DFT results

Q: What does HSE06 hybrid DFT give for the (Sc_Hf + Ta_Hf) complex in hafnium dioxide (HfO2) (space group Pca21) (remark: shallow levels aren't counted)?
A: The highest stable q is 1 e.

Q: What does HSE06 hybrid DFT give for the (In_Ga + Mg_Ga) complex in wurtzite gallium(III) nitride (remark: a level of In_Ga–Mg_Ga(0) may be missing; shallow levels aren't counted)?
A: The highest stable q is 0 e.

Task: estimate the HSE06 hybrid DFT result for the (C_Si + O_i) complex in α-quartz silicon dioxide (space group P3221) (remark: the host may rearrange around C_Si–O_i(+2); shallow levels aren't counted).
Answer: highest stable q 2 e

Q: What does HSE06 hybrid DFT give for Be on Si's site next to P on Si's site in 4H-SiC (space group P63mc) (remark: shallow levels aren't counted)?
A: The highest stable q is 0 e and the lowest stable charge state is -1 e.